DFT results

The reaction F* + MoOCl4 → Cl* + MoOFCl3 on F-terminated amorphous HfO2 (6.7 F nm⁻²) (1.19 nm² cell, gas at 10 Pa) was studied in transition-state theory on optB88-vdW//r²SCAN+rVV10 (remark: r2SCAN+rVV10 missed its lab check on sticking probabilities; one patch of a glass that a learned potential made; the slab has a lower form; with estimated vibrations), where its common logarithm of the net per-site reaction rate in s⁻¹ at 150 °C, competition from other reactions ignored equals -1.1, its common logarithm of the net per-site reaction rate in s⁻¹ at 250 °C, competition from other reactions ignored equals 1.7, its common logarithm of the net per-site reaction rate in s⁻¹ at 350 °C, competition from other reactions ignored equals 1.8 and its common logarithm of the net per-site reaction rate in s⁻¹ at 450 °C, competition from other reactions ignored equals 1.5.

The reaction Mo(C6H6)2 → C12H11Mo* + H* (by C-H scission) at a full inhibitor layer of aniline (bound by aniline → C6H6N* + ½ H2; 2.7 per nm²), less one molecule per cell, on bare W(110) slab (1.48 nm² cell, gas at 10 Pa) was studied in transition-state theory on r²SCAN+rVV10 (remark: not checked against measurements; a by-product's leaving isn't counted; a spectator ligand has slipped on or left its metal; a structure isn't fully relaxed; an unconfirmed saddle; other bonds change too; with estimated vibrations), where its common logarithm of the net per-site reaction rate in s⁻¹ at 150 °C, competition from other reactions ignored equals 4.2, its common logarithm of the net per-site reaction rate in s⁻¹ at 250 °C, competition from other reactions ignored equals 4.2 and its common logarithm of the net per-site reaction rate in s⁻¹ at 350 °C, competition from other reactions ignored equals 4.1.

The reaction O-H* + SiH2I2 → O-SiHI2* + H2 at a full inhibitor layer of (dimethylamino)trimethylsilane (bound by SiMe3(NMe2) + H* → SiC3H9* + C2H7N; 2.8 per nm²) on amorphous SiO2 with 4.1 OH per nm² (1.45 nm² cell, gas at 10 Pa) was studied in transition-state theory on r²SCAN+rVV10 (remark: not checked against measurements; one patch of a glass that a learned potential made; the slab has a lower form; with estimated vibrations), where its common logarithm of the net per-site reaction rate in s⁻¹ at 250 °C, competition from other reactions ignored equals -18.5, its common logarithm of the net per-site reaction rate in s⁻¹ at 400 °C, competition from other reactions ignored equals -14.6 and its common logarithm of the net per-site reaction rate in s⁻¹ at 550 °C, competition from other reactions ignored equals -12.1.

Within transition-state theory on rev-vdW-DF2//r²SCAN+rVV10, the reaction Hf(NMe2)4 → C8H23HfN4* + H* (by C-H scission; Hf(NMe2)4 = tetrakis(dimethylamido)hafnium) at a full inhibitor layer of butyltrihydroxysilane (bound by Si(nBu)(OH)3 → SiC4H11O3* + ½ H2; 5.4 per nm²) on bare Cu(111) slab (1.48 nm² cell, gas at 10 Pa) (remark: not checked against measurements; a surface atom is drawn up, over an unknown barrier; from a constrained structure, not a true saddle; the final products' energy is unknown; the reference layer relaxed to a lower form; with estimated vibrations) is found to have a common logarithm of the net per-site reaction rate in s⁻¹ at 150 °C, competition from other reactions ignored of -38.4, a common logarithm of the net per-site reaction rate in s⁻¹ at 250 °C, competition from other reactions ignored of -32.1 and a common logarithm of the net per-site reaction rate in s⁻¹ at 350 °C, competition from other reactions ignored of -27.8.

Within transition-state theory on rev-vdW-DF2//r²SCAN+rVV10, the reaction [C5H14NSi]* + TiBr4 → Br* + [C5H14NSi]TiBr3* at a full inhibitor layer of (dimethylamino)trimethylsilane (bound by SiMe3(NMe2) → SiC5H14N* + ½ H2; 1.9 per nm²) on bare Ru(0001) slab (1.57 nm² cell, gas at 10 Pa) (remark: not checked against measurements; from a constrained structure, not a true saddle; the adsorbed precursor is ionized, so this holds only at about one per cell; the product can fall back, so it assumes a further step that takes 1 s; the rate leaves out the wait in a deeper state, so may be far too fast; the top may be a constrained point on the way into the layer; with estimated vibrations) is found to have a common logarithm of the net per-site reaction rate in s⁻¹ at 250 °C, competition from other reactions ignored of -8.1, a common logarithm of the net per-site reaction rate in s⁻¹ at 400 °C, competition from other reactions ignored of -9.3 and a common logarithm of the net per-site reaction rate in s⁻¹ at 550 °C, competition from other reactions ignored of -10.0.

Within transition-state theory on r²SCAN+rVV10, the reaction C4H4N* + H2 → pyrrole + H* at a full inhibitor layer of pyrrole (bound by pyrrole → C4H4N* + ½ H2; 3.9 per nm²) on clean TiN(100) (1.78 nm² cell, gas at 10 Pa) (remark: this method missed its lab check on layers' densities and losses; a lower path may exist; includes a rearrangement of the surface) is found to have a common logarithm of the net per-site reaction rate in s⁻¹ at 150 °C, competition from other reactions ignored of -7.4, a common logarithm of the net per-site reaction rate in s⁻¹ at 250 °C, competition from other reactions ignored of -5.5, a common logarithm of the net per-site reaction rate in s⁻¹ at 350 °C, competition from other reactions ignored of -4.2 and a common logarithm of the net per-site reaction rate in s⁻¹ at 450 °C, competition from other reactions ignored of -3.3.

The reaction MoCl5 → MoCl5* (between the inhibitors) at a full inhibitor layer of hexanethiol (bound by HexSH → C6H13S* + ½ H2; 5.9 per nm²), less one molecule per cell, on bare Mo(110) (1.54 nm² cell, gas at 10 Pa) was studied in transition-state theory on rev-vdW-DF2//r²SCAN+rVV10 (remark: not checked against measurements; from a constrained structure, not a true saddle; its electronic state is in doubt; the adsorbed precursor is ionized, so this holds only at about one per cell; the inhibitors move aside, over an unknown barrier; the reference layer relaxed to a lower form; the top may be a constrained point on the way into the layer; with estimated vibrations), where its common logarithm of the net per-site reaction rate in s⁻¹ at 250 °C, competition from other reactions ignored equals 3.8, its common logarithm of the net per-site reaction rate in s⁻¹ at 400 °C, competition from other reactions ignored equals 3.0 and its common logarithm of the net per-site reaction rate in s⁻¹ at 550 °C, competition from other reactions ignored equals 2.4.